Simulation summary

Task: estimate the HSE06+D3 result for a two-dimensional crystal of magnesium diiodide (MgI2) (space group P3m1) (2-layer slab).
Answer: cleavage energy 0.14 J/m^2

Task: estimate the rVV10 result for a two-dimensional crystal of TeSe2 (space group C2) (3-layer slab).
Answer: cleavage energy 0.53 J/m^2

Task: estimate the r²SCAN+rVV10 result for a two-dimensional crystal of MgTeMoO6 (space group P21212) (1L).
Answer: cleavage energy 0.52 J/m^2

Q: What does r²SCAN+D3(BJ) give for a two-dimensional crystal of Al2Se5 (space group C2/m) (1L)?
A: The cleavage energy is 0.28 J/m^2.

Task: estimate the rVV10 result for a sheet of NbMoS2Se2 (space group C2/m) (1 layer).
Answer: cleavage energy 0.47 J/m^2

Task: estimate the r²SCAN+D3(BJ) result for a sheet of HfZr2Se3Te3 (space group Cm) (2 layers).
Answer: cleavage energy 0.36 J/m^2

Q: What does rVV10 give for a two-dimensional crystal of TaWS3Te (space group Cm) (2-layer slab)?
A: The cleavage energy is 0.50 J/m^2.

Task: estimate the r²SCAN+D3(BJ) result for a two-dimensional crystal of BiIn2SbTe6 (space group Pm) (2-layer slab).
Answer: cleavage energy 0.34 J/m^2

Q: What does r²SCAN+D3(BJ) give for a sheet of SrTl2O2 (space group R-3m) (3 layers)?
A: The cleavage energy is 0.39 J/m^2.

Task: estimate the PET-OMat-S+D3(BJ) (machine-learned potential) result for a sheet of W3Mo2S6Se4 (space group Cm) (1 layer).
Answer: cleavage energy 0.52 J/m^2

Q: What does rVV10 give for a two-dimensional crystal of zirconium(IV) telluride (ZrTe2) (space group R-3m) (2-layer slab)?
A: The cleavage energy is 0.39 J/m^2.

Q: What does DFT-LDA give for a two-dimensional crystal of silicon monotelluride (SiTe) (space group R-3m) (3-layer slab)?
A: The cleavage energy is 0.19 J/m^2.

Q: What does r²SCAN+D3(BJ) give for a two-dimensional crystal of neptunium(III) iodide (NpI3) (space group Cmcm) (3-layer slab)?
A: The cleavage energy is 0.26 J/m^2.

Task: estimate the HSE06+D3 result for a sheet of Hf3S5Te (space group P31m) (1 layer).
Answer: cleavage energy 0.22 J/m^2

Task: estimate the HSE06+D3 result for a two-dimensional crystal of H4Al2Si2O9 (space group P1) (1L).
Answer: cleavage energy 0.52 J/m^2

Task: estimate the r²SCAN+D3(BJ) result for a two-dimensional crystal of rhodium bromide (RhBr3) (space group C2/m) (2-layer slab).
Answer: cleavage energy 0.25 J/m^2

Task: estimate the r²SCAN+D3(BJ) result for a two-dimensional crystal of RhTeBr (space group P21/m) (4-layer slab).
Answer: cleavage energy 0.36 J/m^2

Task: estimate the PET-MAD-S 1.6+D3(BJ) (machine-learned potential) result for a two-dimensional crystal of ordered W0.5Mo0.5SSe (space group P2/m) (2-layer slab).
Answer: cleavage energy 0.46 J/m^2

Task: estimate the optB88-vdW result for a two-dimensional crystal of ordered W0.6Mo0.4S1.4Se0.6 (space group Cm) (1L).
Answer: cleavage energy 0.47 J/m^2

Q: What does rVV10 give for a two-dimensional crystal of ditin trioxide (Sn2O3) (space group R-3) (2-layer slab)?
A: The cleavage energy is 0.33 J/m^2.

Task: estimate the PBEsol+D3(BJ) result for a two-dimensional crystal of antimony monophosphide (SbP) (space group R3m) (1L).
Answer: cleavage energy 1.20 J/m^2

Q: What does r²SCAN+D3(BJ) give for a two-dimensional crystal of HfPt4S2Se8 (space group Cm) (2-layer slab)?
A: The cleavage energy is 0.37 J/m^2.

Q: What does r²SCAN+rVV10 give for a sheet of BaPb2C2O6F2 (space group R-3m) (1 layer)?
A: The cleavage energy is 0.49 J/m^2.

Q: What does r²SCAN+D3(BJ)-ATM give for a two-dimensional crystal of USbAsO6 (space group Cm) (1L)?
A: The cleavage energy is 0.47 J/m^2.